Calculated properties

OH-terminated amorphous HfO<sub>2</sub> (6.7 OH nm⁻²), reaction C3H7Cl2Si* + H* → C3H8 + Cl2Si* at a full inhibitor layer of trichloro(propyl)silane (bound by Si(nPr)Cl3 + H* → SiC3H7Cl2* + HCl; 2.5 per nm²), lateral cell area: 1.19 nm²
functional: transition-state theory on ωB97M-V//r²SCAN+rVV10
remark: r2SCAN+rVV10 missed its lab check on layers' densities and losses; a lower path may exist; one patch of a glass that a learned potential made; with estimated vibrations
log10(k<sub>f</sub>/s⁻¹) at 250 °C: -10.9

an O vacancy with added H near the interface of amorphous SiO2 on amorphous InGaZnO4 (model 2), 2.1 Å into the amorphous InGaZnO4 from interface 2
functional: TASK
remark: one site in one model; the glass itself may hold the carrier; the passivant doesn't stay bonded at the defect; its depth differs with its charge; the same calculation in HSE06 missed its lab check
(+3/+1) charge transition level above the a-InGaZnO<sub>4</sub> VBM: 2.16 eV

asymmetric 38.8° grain boundary (-8 -11 10)/(16 -5 -2) (Σ95) in fcc Cu
functional: RPBE
remark: not checked against measurements; sensitive to the k-points
GBE: 0.86 J m⁻²

titanium in P6<sub>3</sub>/mmc, Co diffusing by the vacancy mechanism, substitutional on the Ti site, paired with V_Ti
functional: PBEsol on r²SCAN geometries
μ(Co) at the transition state: 0.34 μB

gas-phase dissociation InMe2(NH2) → InMe(NH2) + CH3
functional: CCSD(T)//ωB97X-D3(BJ)
remark: not checked against measurements
bond dissociation energy at 0 K: 2.75 eV

Σ53 (720)[001] symmetric tilt grain boundary in fcc Ir
functional: GGA-PBEsol
remark: not checked against measurements
W<sub>sep</sub>: 4.86 J m⁻²

anatase-type TiO<sub>2</sub> with Ti-site co-doping by 1 Ca and 2 Ta per 8 formula units, lowest-energy configuration found, zero stress, space group P1
functional: GGA-PBEsol
remark: not checked against measurements
minimum Γ-point optical phonon wavenumber (24-atom cell, without LO/TO splitting): 44 cm⁻¹
highest zone-centre optical phonon frequency in the 24-atom cell without LO-TO splitting: 914 cm⁻¹

amorphous In-Ga-Zn oxide (In:Ga:Zn = 4:2:3), O atom (bonded to 1 In and 2 Ga; 2.74 Å from the defect) at an O vacancy holding one H (charge -1; as H on metal; the missing O was bonded to 2 In and 2 Ga; nearest metals In at 1.5 Å, Zn at 1.7 Å, In at 2.3 Å, Ga at 2.8 Å and Ga at 3.7 Å)
functional: HSE06 on r²SCAN geometries
remark: such values missed their lab check; a learned potential made the glass; metals trap two of the electrons, and in HSE06 such forms are almost never as stable as charge +1
oxygen-17 quadrupolar coupling C_Q: 5.49 MHz

(11-28)/(11-28) symmetric tilt interface with common [1-100] axis between two grains of hcp Zr
functional: r²SCAN
remark: not checked against measurements; r2SCAN puts another bulk phase lower; the work of separation may be too high; may not be converged; may depend on the cell's size; the boundary is a wide layer
W<sub>sep</sub>: 3.17 J m⁻²

gaseous HfBr(NMe2), name: bromo(dimethylamido)hafnium
functional: ωB97M-V//ωB97X-D3(BJ)
remark: the spin-orbit correction may lower a closed shell slightly too much
contribution of hafnium 6s atomic orbitals to the molecular orbital that loses an electron on vertical ionization: 58 %
contribution of hafnium 5d atomic orbitals to the molecular orbital that loses an electron on vertical ionization: 34 %
proportion of the orbital losing an electron on vertical ionization that is not described by the free atoms' occupied shells: 5 %
r<sub>rms</sub> of the orbital vacated on vertical ionisation: 1.8 Å

wurtzite-type Al<sub>0.67</sub>Sc<sub>0.33</sub>N(0001) capacitor with Al-terminated RhAl(001) electrodes at zero bias, thickness 8 cation layers, zigzag-chain ordering of the minority cation, RhAl in the CsCl structure strained to the film's in-plane lattice, single domain, abrupt interfaces
functional: TASK on r²SCAN+rVV10 geometries
remark: the same calculation in HSE06 missed its lab check; the electrode is strained by up to 5.3%
φ<sub>Bn</sub> at the interface where P points from the electrode into the film: 0.67 eV
n-type Schottky barrier with polarisation pointing towards the interface: 1.95 eV
Φ<sub>p</sub> (P pointing away from the interface): 3.40 eV
hole Schottky barrier height with polarization pointing toward the interface: 2.13 eV

alpha-quartz silica in P3<sub>2</sub>21, Sn–H complex (Sn<sub>Si</sub>–H<sub>i</sub>), charge 0, spin 1/2, about C1 symmetry, nucleus: O with 2 Si at 1.62 Å, 2.97 Å from the atom with the most spin
functional: r²SCAN on HSE06 geometries
remark: in a test radical the isotropic part was over 25% off the all-electron value
¹⁷O isotropic hyperfine coupling constant: -59.9 MHz
A<sub>dip</sub>(¹⁷O) (A∥ = A<sub>iso</sub> + 2A_dip): -7.48 MHz

one Pd atom on freestanding graphene containing a 55-77 Stone-Wales defect
functional: rev-vdW-DF2 on r²SCAN+rVV10 geometries
remark: the same calculation in r2SCAN+rVV10 missed its lab check
depth of the deepest binding site below the free-atom energy (positive if bound): 1.74 eV
energy of the most strongly bound site measured from the adatom state on the pristine sheet: -0.43 eV

Si<sub>3</sub>H<sub>8</sub>_ads + F_ads → SiH<sub>3</sub>SiH<sub>2</sub>SiH<sub>2</sub>_ads + HF_ads over PtSi(011) with Si termination (cell axes b < a < c)
functional: RPBE//rev-vdW-DF2
remark: only an estimate, as no saddle converged
E<sub>act</sub> vs. separately adsorbed reactants: 1.92 eV

diamond cubic silicon in Fd-3m, Zn–Fe complex (Zn<sub>Si</sub>–Fe<sub>i</sub>), charge -1, spin 3/2, about C3v symmetry, nucleus: Si with 4 Si at 2.35 to 2.36 Å, 4.61 Å from the atom with the most spin, mean of 3 alike
functional: r²SCAN on HSE06 geometries
Voronoi spin population of the atom: 0.004 electrons

dissociation step *Al(CH<sub>3</sub>)<sub>2</sub>I → *Al(CH<sub>3</sub>)I + *CH<sub>3</sub> on the (111) facet of Mo
functional: RPBE//rev-vdW-DF2
transition-state energy relative to the adsorbed reactant: 0.58 eV
TS energy vs. gas-phase reactant: -1.71 eV